{"formula": "monoclinic Sr2Sb2O2Te3", "sg": "C2/m, #12", "case": "free holes", "xc": "HSE06 with spin–orbit coupling", "S at carrier concentration 1e+18 cm⁻³ and T = 600 K [uV/K]": 421, "S at carrier concentration 1e+19 cm⁻³ and T = 600 K [uV/K]": 288, "S at carrier concentration 1e+20 cm⁻³ and T = 600 K [uV/K]": 139}
{"formula": "hexagonal CrN2", "sg": "P-6m2, #187", "case": "free holes", "xc": "r2SCAN with spin–orbit coupling", "remark": "The undoped crystal's own electrons and holes change the coefficient by 10 μV/K or more up to 10¹⁸ per cm³ at 600 K and up to 10¹⁹ at 900 K, and the second set's often at heavier doping and lower temperature too. Those values hang on the gap, and on giving electrons and holes the same relaxation time. r2SCAN usually makes a gap too narrow. HSE06 gives these bands a gap of 0.47 eV", "S at carrier concentration 1e+18 cm⁻³ and T = 600 K [uV/K]": 446, "S at carrier concentration 1e+19 cm⁻³ and T = 600 K [uV/K]": 382, "S at carrier concentration 1e+20 cm⁻³ and T = 600 K [uV/K]": 202, "S at carrier concentration 1e+21 cm⁻³ and T = 600 K [uV/K]": 78}
{"formula": "tetragonal Zn2GeSiN4", "sg": "I-4, #82", "case": "free holes", "xc": "r2SCAN with spin–orbit coupling", "S at carrier concentration 1e+18 cm⁻³ and T = 600 K [uV/K]": 830, "S at carrier concentration 1e+19 cm⁻³ and T = 600 K [uV/K]": 632, "S at carrier concentration 1e+20 cm⁻³ and T = 600 K [uV/K]": 434, "S at carrier concentration 1e+21 cm⁻³ and T = 600 K [uV/K]": 238}
{"formula": "Ti(CO3)2", "sg": "P21/c", "case": "holes", "xc": "r2SCAN with spin–orbit coupling", "S at carrier concentration 1e+18 cm⁻³ and T = 600 K [uV/K]": 787, "S at carrier concentration 1e+19 cm⁻³ and T = 600 K [uV/K]": 589, "S at carrier concentration 1e+20 cm⁻³ and T = 600 K [uV/K]": 393, "S at carrier concentration 1e+21 cm⁻³ and T = 600 K [uV/K]": 209}
{"formula": "fcc ScH3", "case": "electron carriers", "xc": "r2SCAN with spin–orbit coupling", "remark": "The undoped crystal's own electrons and holes change the coefficient by 10 μV/K or more up to 10²¹ per cm³ at 300 K, up to 10²¹ at 600 K and up to 10²¹ at 900 K, and the second set's often at heavier doping and lower temperature too. Those values hang on the overlap, and on giving electrons and holes the same relaxation time. r2SCAN can close a real gap. HSE06 gives these bands no gap", "S at carrier concentration 1e+18 cm⁻³ and T = 600 K [uV/K]": -9, "S at carrier concentration 1e+19 cm⁻³ and T = 600 K [uV/K]": -9, "S at carrier concentration 1e+20 cm⁻³ and T = 600 K [uV/K]": -10, "S at carrier concentration 1e+21 cm⁻³ and T = 600 K [uV/K]": -18}
{"formula": "monoclinic Sn2P2Se6", "sg": "P21/c, #14", "case": "free holes", "xc": "HSE06 with spin–orbit coupling", "S at carrier concentration 1e+18 cm⁻³ and T = 600 K [uV/K]": 654, "S at carrier concentration 1e+19 cm⁻³ and T = 600 K [uV/K]": 456, "S at carrier concentration 1e+20 cm⁻³ and T = 600 K [uV/K]": 264, "S at carrier concentration 1e+21 cm⁻³ and T = 600 K [uV/K]": 104}
{"formula": "monoclinic K2MoO4", "sg": "C2/m, #12", "case": "free holes", "xc": "HSE06 with spin–orbit coupling", "S at carrier concentration 1e+18 cm⁻³ and T = 600 K [uV/K]": 738, "S at carrier concentration 1e+19 cm⁻³ and T = 600 K [uV/K]": 540, "S at carrier concentration 1e+20 cm⁻³ and T = 600 K [uV/K]": 343, "S at carrier concentration 1e+21 cm⁻³ and T = 600 K [uV/K]": 158}
{"formula": "trigonal Zn2TeSe", "sg": "P3m1, #156", "case": "free holes", "xc": "r2SCAN with spin–orbit coupling", "remark": "The undoped crystal's own electrons and holes change the coefficient by 10 μV/K or more up to 10¹⁸ per cm³ at 900 K, and the second set's often at heavier doping and lower temperature too. Those values hang on the gap, and on giving electrons and holes the same relaxation time. r2SCAN usually makes a gap too narrow. HSE06 gives these bands a gap of 1.21 eV", "S at carrier concentration 1e+18 cm⁻³ and T = 600 K [uV/K]": 495, "S at carrier concentration 1e+19 cm⁻³ and T = 600 K [uV/K]": 302, "S at carrier concentration 1e+20 cm⁻³ and T = 600 K [uV/K]": 138, "S at carrier concentration 1e+21 cm⁻³ and T = 600 K [uV/K]": 50}
{"formula": "trigonal AgZnInF6", "sg": "P-31c, #163", "case": "free holes", "xc": "HSE06 with spin–orbit coupling", "remark": "The holes are so heavy that they may hop rather than move in bands, which the calculation assumes", "S at carrier concentration 1e+18 cm⁻³ and T = 600 K [uV/K]": 842, "S at carrier concentration 1e+19 cm⁻³ and T = 600 K [uV/K]": 643, "S at carrier concentration 1e+20 cm⁻³ and T = 600 K [uV/K]": 445, "S at carrier concentration 1e+21 cm⁻³ and T = 600 K [uV/K]": 246}
{"formula": "tetragonal WO3", "sg": "P4/ncc, #130", "case": "free holes", "xc": "HSE06 with spin–orbit coupling", "S at carrier concentration 1e+18 cm⁻³ and T = 600 K [uV/K]": 861, "S at carrier concentration 1e+19 cm⁻³ and T = 600 K [uV/K]": 662, "S at carrier concentration 1e+20 cm⁻³ and T = 600 K [uV/K]": 464, "S at carrier concentration 1e+21 cm⁻³ and T = 600 K [uV/K]": 267}
{"formula": "hexagonal Ca5P3F", "sg": "P63/mcm, #193", "case": "electron carriers", "xc": "r2SCAN with spin–orbit coupling", "remark": "The undoped crystal's own electrons and holes change the coefficient by 10 μV/K or more up to 10¹⁸ per cm³ at 900 K, and the second set's often at heavier doping and lower temperature too. Those values hang on the gap, and on giving electrons and holes the same relaxation time. r2SCAN usually makes a gap too narrow. HSE06 gives these bands a gap of 1.33 eV", "S at carrier concentration 1e+18 cm⁻³ and T = 600 K [uV/K]": -715, "S at carrier concentration 1e+19 cm⁻³ and T = 600 K [uV/K]": -516, "S at carrier concentration 1e+20 cm⁻³ and T = 600 K [uV/K]": -319, "S at carrier concentration 1e+21 cm⁻³ and T = 600 K [uV/K]": -135}
{"formula": "tetragonal LiScO2", "sg": "I41/amd, #141", "case": "free holes", "xc": "HSE06 with spin–orbit coupling", "S at carrier concentration 1e+18 cm⁻³ and T = 600 K [uV/K]": 810, "S at carrier concentration 1e+19 cm⁻³ and T = 600 K [uV/K]": 612, "S at carrier concentration 1e+20 cm⁻³ and T = 600 K [uV/K]": 414, "S at carrier concentration 1e+21 cm⁻³ and T = 600 K [uV/K]": 224}
{"formula": "CaGeO3 wollastonite", "case": "electron carriers", "xc": "r2SCAN with spin–orbit coupling", "S at carrier concentration 1e+18 cm⁻³ and T = 600 K [uV/K]": -484, "S at carrier concentration 1e+19 cm⁻³ and T = 600 K [uV/K]": -289, "S at carrier concentration 1e+20 cm⁻³ and T = 600 K [uV/K]": -118}
{"formula": "In2Se3", "sg": "Cc", "case": "holes", "xc": "HSE06 with spin–orbit coupling", "S at carrier concentration 1e+18 cm⁻³ and T = 600 K [uV/K]": 605, "S at carrier concentration 1e+19 cm⁻³ and T = 600 K [uV/K]": 409, "S at carrier concentration 1e+20 cm⁻³ and T = 600 K [uV/K]": 226, "S at carrier concentration 1e+21 cm⁻³ and T = 600 K [uV/K]": 91}
{"formula": "monoclinic MgCdS2", "sg": "Cm, #8", "case": "electron carriers", "xc": "HSE06 with spin–orbit coupling", "S at carrier concentration 1e+18 cm⁻³ and T = 600 K [uV/K]": -400, "S at carrier concentration 1e+19 cm⁻³ and T = 600 K [uV/K]": -210, "S at carrier concentration 1e+20 cm⁻³ and T = 600 K [uV/K]": -69}
{"formula": "beta-Zn2P2O7", "sg": "C2/m", "case": "electrons", "xc": "HSE06 with spin–orbit coupling", "S at carrier concentration 1e+18 cm⁻³ and T = 600 K [uV/K]": -475, "S at carrier concentration 1e+19 cm⁻³ and T = 600 K [uV/K]": -280, "S at carrier concentration 1e+20 cm⁻³ and T = 600 K [uV/K]": -111}
{"formula": "GeTe2", "sg": "I-42d", "case": "electrons", "xc": "r2SCAN with spin–orbit coupling", "remark": "The undoped crystal's own electrons and holes change the coefficient by 10 μV/K or more up to 10¹⁹ per cm³ at 600 K and up to 10¹⁹ at 900 K, and the second set's often at heavier doping and lower temperature too. Those values hang on the gap, and on giving electrons and holes the same relaxation time. r2SCAN usually makes a gap too narrow. HSE06 gives these bands a gap of 0.61 eV", "S at carrier concentration 1e+18 cm⁻³ and T = 600 K [uV/K]": -97, "S at carrier concentration 1e+19 cm⁻³ and T = 600 K [uV/K]": -280, "S at carrier concentration 1e+20 cm⁻³ and T = 600 K [uV/K]": -152, "S at carrier concentration 1e+21 cm⁻³ and T = 600 K [uV/K]": -51}
{"formula": "triclinic Bi6Ti3TeO18", "sg": "P1, #1", "case": "electron carriers", "xc": "r2SCAN with spin–orbit coupling", "S at carrier concentration 1e+18 cm⁻³ and T = 600 K [uV/K]": -640, "S at carrier concentration 1e+19 cm⁻³ and T = 600 K [uV/K]": -442, "S at carrier concentration 1e+20 cm⁻³ and T = 600 K [uV/K]": -247, "S at carrier concentration 1e+21 cm⁻³ and T = 600 K [uV/K]": -75}
{"formula": "hexagonal LuPt2B", "sg": "P6222, #180", "case": "free holes", "xc": "r2SCAN with spin–orbit coupling", "remark": "The undoped crystal's own electrons and holes change the coefficient by 10 μV/K or more up to 10²¹ per cm³ at 300 K, up to 10²¹ at 600 K and up to 10²¹ at 900 K, and the second set's often at heavier doping and lower temperature too. Those values, of which some even have their sign reversed, hang on the overlap, and on giving electrons and holes the same relaxation time. r2SCAN can close a real gap. HSE06 gives these bands no gap", "S at carrier concentration 1e+18 cm⁻³ and T = 600 K [uV/K]": 5, "S at carrier concentration 1e+19 cm⁻³ and T = 600 K [uV/K]": 5, "S at carrier concentration 1e+20 cm⁻³ and T = 600 K [uV/K]": 10, "S at carrier concentration 1e+21 cm⁻³ and T = 600 K [uV/K]": 33}
{"formula": "loellingite FeAs2", "case": "electron carriers", "xc": "r2SCAN with spin–orbit coupling", "remark": "The undoped crystal's own electrons and holes change the coefficient by 10 μV/K or more up to 10¹⁹ per cm³ at 600 K and up to 10²⁰ at 900 K, and the second set's often at heavier doping and lower temperature too. Those values hang on the gap, and on giving electrons and holes the same relaxation time. r2SCAN usually makes a gap too narrow. HSE06 gives these bands a gap of 1.29 eV", "S at carrier concentration 1e+18 cm⁻³ and T = 600 K [uV/K]": -162, "S at carrier concentration 1e+19 cm⁻³ and T = 600 K [uV/K]": -382, "S at carrier concentration 1e+20 cm⁻³ and T = 600 K [uV/K]": -312, "S at carrier concentration 1e+21 cm⁻³ and T = 600 K [uV/K]": -141}
{"formula": "Ba2Mg2Sb3", "sg": "C2/m", "case": "electrons", "xc": "r2SCAN with spin–orbit coupling", "remark": "The undoped crystal's own electrons and holes change the coefficient by 10 μV/K or more up to 10¹⁹ per cm³ at 600 K and up to 10¹⁹ at 900 K, and the second set's often at heavier doping and lower temperature too. Those values, of which some even have their sign reversed, hang on the gap, and on giving electrons and holes the same relaxation time. r2SCAN usually makes a gap too narrow. HSE06 gives these bands a gap of 0.68 eV", "S at carrier concentration 1e+18 cm⁻³ and T = 600 K [uV/K]": -198, "S at carrier concentration 1e+19 cm⁻³ and T = 600 K [uV/K]": -357, "S at carrier concentration 1e+20 cm⁻³ and T = 600 K [uV/K]": -174, "S at carrier concentration 1e+21 cm⁻³ and T = 600 K [uV/K]": -34}
{"formula": "tetragonal SrHfO3", "sg": "P4/mbm, #127", "case": "electron carriers", "xc": "HSE06 with spin–orbit coupling", "S at carrier concentration 1e+18 cm⁻³ and T = 600 K [uV/K]": -546, "S at carrier concentration 1e+19 cm⁻³ and T = 600 K [uV/K]": -351, "S at carrier concentration 1e+20 cm⁻³ and T = 600 K [uV/K]": -180, "S at carrier concentration 1e+21 cm⁻³ and T = 600 K [uV/K]": -62}
{"formula": "reidite (ZrSiO4)", "case": "electron carriers", "xc": "HSE06 with spin–orbit coupling", "remark": "The electrons are so heavy that they may hop rather than move in bands, which the calculation assumes", "S at carrier concentration 1e+18 cm⁻³ and T = 600 K [uV/K]": -850, "S at carrier concentration 1e+19 cm⁻³ and T = 600 K [uV/K]": -652, "S at carrier concentration 1e+20 cm⁻³ and T = 600 K [uV/K]": -453, "S at carrier concentration 1e+21 cm⁻³ and T = 600 K [uV/K]": -254}
{"formula": "tetragonal LaIrGe3", "sg": "I4mm, #107", "case": "electron carriers", "xc": "r2SCAN with spin–orbit coupling", "remark": "The undoped crystal's own electrons and holes change the coefficient by 10 μV/K or more up to 10²¹ per cm³ at 300 K, up to 10²¹ at 600 K and up to 10²¹ at 900 K, and the second set's often at heavier doping and lower temperature too. Those values, of which some even have their sign reversed, hang on the overlap, and on giving electrons and holes the same relaxation time. HSE06 gives these bands no gap", "S at carrier concentration 1e+18 cm⁻³ and T = 600 K [uV/K]": 4, "S at carrier concentration 1e+19 cm⁻³ and T = 600 K [uV/K]": 4, "S at carrier concentration 1e+20 cm⁻³ and T = 600 K [uV/K]": 4, "S at carrier concentration 1e+21 cm⁻³ and T = 600 K [uV/K]": 3}